{"formula": "4H-SiC", "sg": "P63mc", "case": "Be on Si's site next to vanadium (V, which isn't a vacancy) on Si's site, 4H polytype, charge 0, spin 1/2, on the hexagonal site of Si and the quasi-cubic site of Si, about C1 symmetry, nucleus: V with 4 C at 1.85 to 1.97 Å, part of the defect, 4.45 Å from the atom with the most spin", "xc": "DFT-HSE06", "remark": "transition-metal guests' couplings missed their lab check", "A_iso(⁵¹V) [MHz]": -0.19, "dipolar ⁵¹V hyperfine coupling T (A∥ = a_iso + 2T) [MHz]": 1.70}